PdCu2 (C2/m), +2.4% uniaxial strain along [100] | r2SCAN meta-GGA | first-shell Cu bond distance (max.) 2.681 Å | mean lateral strain ε_lat -0.961 %
Cr2Ir5Au (I4/mmm) | WC | magnetic moment 0.42 Bohr magnetons per atom
HfZrCo4 intermetallic (F-43m, cubic) | MACE-MPA-0 (machine-learned potential) | frequency of the lowest Γ-point optical mode (negative values denote imaginary frequencies) 100.8 cm^-1
TlAsF6 (R-3, rhombohedral) | BEEF-vdW | calculated Eg 4.64 eV
strontium yttrium copper selenide (SrYCuSe3) (Cmcm, orthorhombic), keeping the BaYCuSe3 lattice | HSE06 hybrid DFT | calculated Eg (direct) 2.181 eV
Ge6SiC (P3m1, trigonal), (0001) in-plane biaxial strain of +1.5% | DFT-LDA (remark: without LO-TO splitting) | ω_max(Γ) 655 cm^-1
PdAuCuIn intermetallic (F222, orthorhombic) | DFT (PBEsol) | volume 15.7 Å3/atom
tin platinum selenide (SnPt2Se6) (C2/m, monoclinic) | HSE06 hybrid DFT | calculated Eg (direct) 1.304 eV
cadmium platinum silicide (CdPt2Si2) (C2/m, monoclinic), keeping the MgPt2Si2 lattice | DFT-LDA | calculated Eg 0.00 eV
rhodium zinc antimonide (Rh3Zn2Sb) (P-3m1, trigonal) | DFT (PBEsol) (remark: without LO-TO splitting) | ω_max(Γ) 206 cm^-1
Sr2Zn2In2GaPb3 (C2) | r2SCAN meta-GGA | density 7.420 g/cm^3 | average nearest-neighbor distance ⟨dNN⟩ 2.852 Å | a-axis length 6.911 Å | unit cell dimension b 11.54 Å | unit cell dimension c 6.932 Å | conventional-cell β 96.48 °
beryllium zinc cadmium telluride (Be2ZnCdTe4) (Pc, monoclinic) | r2SCAN meta-GGA | calculated Eg 2.35 eV
AlBAs2 (P-4m2, tetragonal), (001) in-plane biaxial strain of +1% | PET-OMAD-S+D3(BJ) (machine-learned potential) | isotropic average of the lattice thermal conductivity tensor at 300 K 75.02 W m-1 K-1 | κL perpendicular to c at 300 K 82.67 W m-1 K-1 | κph ∥ c at 300 K 59.71 W m-1 K-1 | orientation-averaged phonon thermal conductivity at 300 K for isotopically pure material 76.03 W m-1 K-1
Sc3Ir3Rh3Al2Ga (Imm2, orthorhombic) | r2SCAN+SOC | E_form -1.07 eV atom⁻¹
Ni7Cu intermetallic (Fm-3m, cubic), keeping the Ni7Ag lattice | HSE06 hybrid DFT | calculated Eg 0.00 eV
PtSiGe (Pmn21, orthorhombic) | HSE12 | frequency of the lowest Γ-point optical mode (negative values denote imaginary frequencies) 80.51 cm^-1
K3BiTe4 (I-43m) | DFT-LDA | volume 34.0 Å3/atom
Zn3S2Se (Cmc21, orthorhombic) | HSE06 hybrid DFT | calculated Eg 3.11 eV
MgZnSi2As4 (Pc, monoclinic) | r2SCAN meta-GGA | direction-averaged hole mass mh (harmonic mean) 0.279 m₀
Zr4CN3 (R-3m), +3% shear strain between [0001] and [1-100] | r2SCAN meta-GGA | density of states within about 0.2 eV of the Fermi energy 0.292 states/eV per atom | E_strain 6.219 meV/atom | τ 5.396 GPa
WC-type NbN, +1.5% [11-20]/[1-100] shear strain | r2SCAN meta-GGA (remark: without LO-TO splitting) | ω_max(Γ) 534 cm^-1
CaIr2SiGe (I4mm, tetragonal), (100) in-plane biaxial strain of +2% | LAK | volume 18.1 Å3/atom
V4Mo3W intermetallic (Fmmm, orthorhombic) | HISS | calculated Eg 0.00 eV
ScHfRuCu intermetallic (F-43m, cubic) | HSE06 hybrid DFT | volume 16.8 Å3/atom
potassium calcium cobalt hydride (KCaCoH6) (F-43m, cubic) | DFT-LDA | static dielectric constant κ 9.9
V5RuGa2 intermetallic (P-4m2, tetragonal) | HSE06 hybrid DFT | E_form -0.40 eV atom⁻¹
NaInSTe (Cc) | DFT (PBEsol) (remark: doubtful) | direction-averaged hole mass mh (harmonic mean) 0.509 m₀
calcium platinum nitride (CaPtN) (P42/mmc, tetragonal) | HSE06 hybrid DFT (remark: without LO-TO splitting) | ω_max(Γ) 895 cm^-1
indium gallium telluride (InGaTe2) (I4/mcm, tetragonal), [100] axis strained uniaxially by -0.5% | HSE06 hybrid DFT | volume 30.6 Å3/atom
In4AlP4As (Imm2, orthorhombic) | DFT (PBEsol) | E_form -0.27 eV atom⁻¹
InSb-I | r2SCAN meta-GGA | isotropic average of the lattice thermal conductivity tensor at 300 K 16.05 W m-1 K-1 | orientation-averaged phonon thermal conductivity at 300 K for isotopically pure material 16.16 W m-1 K-1; vs expt.: thermal conductivity 0.18 W/(cm K) (300 K)
Cu2CoSiSe4 (Fmm2, orthorhombic) | DFT (PBEsol) | density of states within about 0.4 eV of the Fermi energy 0.462 states/eV per atom | largest local magnetic moment (spin contribution) 1.907 μ_B